Simulation summary

Calculations on anatase TiO2 with 2 Al for Ti and 1 O vacancy in 8 formula units (lowest arrangement found, stress-free, space group P-1) with HSE06 on r2SCAN+rVV10 geometries (remark: not checked against measurements; the anatase cell is partly reconstructed; a lower form of the anatase cell exists) yield a calculated VBM–CBM gap of 4.42 eV.
With DD-PBE0 on r2SCAN geometries, we obtain for an extra Al atom in amorphous silicon oxycarbide with 9% C and no H (charge +1, Fermi level at mid-gap, mean over cells' lowest sites) (remark: not checked against measurements; the glass is a bond-switching model; the glass settled further in some cells) a solution energy with a gas-phase Al atom as reference of -3.20 eV.
With r2SCAN, we obtain for TaN (tantalum nitride) (P-6m2, hexagonal) (WC-type structure, in shear on (11-22) along [-1-123], other stresses relaxed) a true (Cauchy) shear stress when sheared by 21% of 65.2 GPa, a true (Cauchy) shear stress when sheared by 24.5% of 72.3 GPa, a true (Cauchy) shear stress when sheared by 28% of 74.7 GPa, a true (Cauchy) shear stress when sheared by 29.8% of 73.5 GPa and a true (Cauchy) shear stress when sheared by 31.5% of 69.2 GPa.
With r2SCAN+rVV10, we obtain for a full inhibitor layer of C6H6 (bound by C6H6 → C6H5* + ½ H2) on bare Mo(110) surface (1.54 nm² cell, 2.6 molecules per nm²) a vacuum level relative to the Fermi level, E_vac − EF of 3.43 eV.
With rev-vdW-DF2, we obtain for SiBr2I2 surface species on a NbSi2(10-12) slab with silicon termination an adsorption-induced change in zero-point energy of 0.01 eV, a q_ads (Bader) of -0.08 e, an adsorbate-induced work function change, one adsorbate per 1.53 nm² of -0.34 eV and a highest harmonic vibrational frequency of the adsorbate of 443 cm⁻¹.
With a collision-limit estimate on r2SCAN-D4//PBE0-D3(BJ) with Lindemann falloff, we obtain for the gas-phase reaction Al(CH3CH(CH2)CH3)Br2 → Al(CH3CH(CH2)CH3)Br + Br (remark: not checked against measurements) a log k upper limit (base 10, k in s⁻¹) at 300 °C and 100 Pa N2 of -21.2.
Calculations on the formation of [MnF(H2O)5]⁺ from [Mn(H2O)6]²⁺ and F⁻ in water with loss of H2O with r2SCAN-D4/SMD//B3LYP-D4 with 12 explicit outer waters (remark: the same calculation in ωB97M-V/SMD missed its lab check; the method's mean absolute error on like measurements is 1.9 log units) yield a log K for binding at 25 °C of 2.2.
Calculations on the Ir(i) defect in alpha-quartz silica (net spin 0 μB at charge -1 and 1 μB at charge -2, in a metastable form at charge -1) with HISS yield a ΔQ (-1/-2) of 5.19 amu^½ Å and a max. atomic displacement, -1/-2 of 0.37 angstrom.
With r2SCAN-D4/SMD//B3LYP-D4, we obtain for the Si–H oxidation reaction of SiHF2-H with the HO2⁻ ion in aqueous solution (3 further explicit waters, etchant at 1 mol/L, an alternative to the lowest path found, multistep oxidation) (remark: this method missed its lab check; rough, as a constrained structure stands in for a saddle) a Δ‡G at 25 °C (greatest increase from the reactants or any preceding local minimum) of 72.6 kJ/mol.
Calculations on the gas-phase reaction AlH2(NMe2) → AlH2 + NMe2 with ωB97M(2)//PBE0-D3(BJ) (remark: not checked against measurements) yield an enthalpy of bond dissociation at 298 K of 406.6 kJ/mol.
Calculations on CsCu4S3 (P4/mmm, tetragonal) (r2SCAN structure) with LAK yield a ballistic conductance per unit area across the (001) plane of 0.0611 ×10¹⁵ S/m², a ballistic conductance per unit area across the (100) plane of 0.305 ×10¹⁵ S/m², a ballistic conductance per unit area across the (110) plane of 0.289 ×10¹⁵ S/m², a ballistic conductance per unit area across the (101) plane of 0.285 ×10¹⁵ S/m² and a ballistic conductance per unit area across the (111) plane of 0.279 ×10¹⁵ S/m².
Calculations on the reaction HCOOH → O2CH* + H* (by O-H scission) on bare W(110) surface (1.13 nm² cell, gas at 10 Pa) with transition-state theory on r2SCAN+rVV10 (remark: this method missed its lab check on sticking probabilities; with estimated vibrations) yield a log10 of the pre-exponential factor for the reaction from the adsorbed state in s⁻¹ at 250 °C of 13.2 and a log k (base 10, k in s⁻¹) for the surface reaction from the adsorbed state at 250 °C of 8.2.